Calculated properties

Q: What does r2SCAN+rVV10 give for a bilayer of CdI2-prototype ZnCl2 with antiparallel layers sliding from the AbC AcB to the AbC BaC stacking (stacking written from the bottom layer up, anion sites capitalized) (remark: not checked against measurements; rough, as the fitted sliding curve is poor; the shear stress is rough)?
A: The theoretical shear strength for interlayer slip is 231 MPa.